DFT results

In experiments on Ni2O3 (phase not stated), the formation enthalpy is -489.5 kJ/mol.
Q: What does r2SCAN+U give for Ni2O3 [R-3, no. 148]?
A: The ΔHf is -1.0 eV atom⁻¹.

Q: What does r2SCAN give for Sc4AsS3 [I4/mmm]?
A: The ΔHf is -2.0 eV atom⁻¹.

In experiments on B2O3 (P3121), the formation enthalpy is -1273.5 kJ/mol, or -2.6398 eV/atom (hexagonal, 298 K).
Q: What does r2SCAN give for α-B2O3 [P3121, no. 152]?
A: The ΔHf is -2.5 eV atom⁻¹.

Task: estimate the HSE06 result for Cu6Al6Si11P20Se4 [P1].
Answer: ΔHf -0.4 eV atom⁻¹

Q: What does HSE06 give for Pt2B [P42/mnm]?
A: The ΔHf is -0.3 eV atom⁻¹.

Q: What does PBEsol give for Sc2TlC [P63/mmc, no. 194]?
A: The ΔHf is -0.6 eV atom⁻¹.

Task: estimate the r2SCAN result for BeTiGeO5 [Pnma, no. 62].
Answer: ΔHf -2.5 eV atom⁻¹

Q: What does optB86b-vdW give for Re2Os [P63/mmc, no. 194]?
A: The ΔHf is -0.1 eV atom⁻¹.

Q: What does r2SCAN give for Ag2Be6GaAlO10 [P-3m1]?
A: The ΔHf is -2.5 eV atom⁻¹.

Q: What does vdW-DF3-opt2 give for K4Bi2O [I4/mmm]?
A: The ΔHf is -0.7 eV atom⁻¹.

Task: estimate the r2SCAN result for HfZr5Ni3 [Fmmm].
Answer: ΔHf -0.3 eV atom⁻¹

Q: What does r2SCAN give for BaPd2P2 [I4/mmm, no. 139]?
A: The ΔHf is -0.8 eV atom⁻¹.

Q: What does r2SCAN give for Lu4Zr3O12 [P-1, no. 2]?
A: The ΔHf is -3.8 eV atom⁻¹.

Q: What does r2SCAN give for Sc5MoTcC7 [Amm2]?
A: The ΔHf is -0.4 eV atom⁻¹.

Q: What does r2SCAN give for K3BaYZrSb4 [P1, no. 1]?
A: The ΔHf is -0.9 eV atom⁻¹.

Q: What does r2SCAN+rVV10 give for La7Po8 [Fm-3m]?
A: The ΔHf is -1.5 eV atom⁻¹.